Calculated properties

trigonal HfSTe [P3m1, trigonal] was studied in LDA, where its D(E) averaged from about 0.4 eV below to about 0.4 eV above E_F equals 0.236 states/eV per atom.
Within HSE03, alpha-quartz GeO2 [P3221] is found to have a calculated electronic band gap of 4.8 eV. Measurements on it find a band gap of 6.6 eV (hexagonal, quartz type).
Cr3Si-type Nb3Si was studied in PBE, where its D(E) averaged from about 0.2 eV below to about 0.2 eV above E_F equals 1.250 states/eV per atom.
Zn5S3Te2 [I-4m2] was studied in PBEsol+D3(BJ), where its lowest zone-center optical phonon frequency (negative if imaginary) equals 29.68 cm-1.